First-principles data

r²SCAN+rVV10 run on C6H9Cl3O3 (P2_1) finished: E_f = -0.44 eV/atom
r2SCAN run on Y2Pt3AuGe4 (P-4m2) finished: Y 4d orbital occupancy per atom = 2.1, normalized first moment of the occupied Y 4d projected density of states about E_F = -2.68 eV, Pt 5d orbital occupancy per atom = 9.0, normalized first moment of the occupied Pt 5d projected density of states about E_F = -4.15 eV, Au 5d orbital occupancy per atom = 9.6, normalized first moment of the occupied Au 5d projected density of states about E_F = -5.45 eV
r²SCAN shifted to the HSE06 gap run on cubic strontium stannate (Pm-3m) finished: direct absorption edge (α = 10 μm⁻¹) = 5.42 eV, α at 589 nm (direct transitions only) = 0.00 per μm, η_max of an ideal 0.5 μm thick solar cell (direct transitions only) = 0.0 %
r2SCAN run on Ti2FeCoIr2In2 (P-4m2) finished: first-neighbor distance r(Co–In) = 2.70 angstrom, first-neighbor distance r(Ir–In) = 2.70 angstrom, first-neighbor distance r(Ti–Fe) = 2.70 angstrom, first-neighbor distance r(Ti–Ir) = 2.70 angstrom
r²SCAN+rVV10 run on CoNSe (C2/m) finished: average partial charge on cobalt by Bader partitioning = 0.53 e, average partial charge on nitrogen by Bader partitioning = -0.02 e, average partial charge on selenium by Bader partitioning = -0.51 e
r²SCAN+rVV10 run on KGaThBr6 (P-31c) finished: energy above the convex hull = 74 meV per atom, energy of cohesion = 3.76 eV/atom, ρ = 4.02 g/cm3, DFT+SOC formation energy = -1.625 eV/atom
r2SCAN run on Pt3Cu2Zn (P-3m1) finished: mean Bader basin volume V_Bader of Pt = 17.4 Å3, mean Bader basin volume V_Bader of Cu = 9.9 Å3, mean Bader basin volume V_Bader of Zn = 9.6 Å3
r²SCAN+rVV10 run on NpSnBr5 (P2_1/m) finished: effective mass of holes within the layers = 5.8 m_0, hole DOS effective mass = 9.1 m_0, effective density of states at the valence band edge at room temperature = 6.9e+20 cm^-3, E(VB) − E(VB−1) in the spin channel of the valence-band maximum = 0.00 eV, magnitude of the VBM offset between spin channels = 1.07 eV
r2SCAN run on CaCu2SnS4 (I-42m) finished: bulk modulus K = 63 GPa
r2SCAN run on BaMgAl3 (I-4m2) finished: ħω_p (intraband, unscreened) = 3.86 eV, smallest principal value of unscreened ħω_p = 2.83 eV, lowest plasmon energy ħω_pl = 11.34 eV, opaque-surface solar absorptance α_sol = 43 %, daylight transmission at 10 nm thickness = 19 %, width of the hyperbolic frequency range = 0.00 eV
r2SCAN run on Ni8RuRh2 (C2/m) finished: main component V_zz of the EFG tensor at Ru = 1.12 ×10²¹ V/m², quadrupole asymmetry parameter for ruthenium = 0.08, Ru quadrupolar coupling constant C_Q (absolute value) = 12.4 MHz, highest pure quadrupole resonance frequency of ruthenium = 3.72 MHz, main component V_zz of the EFG tensor at Rh = 0.79 ×10²¹ V/m², quadrupole asymmetry parameter for rhodium = 0.70
r2SCAN run on BaCa2Ga2 (C2/m) finished: E_f = -0.38 eV/atom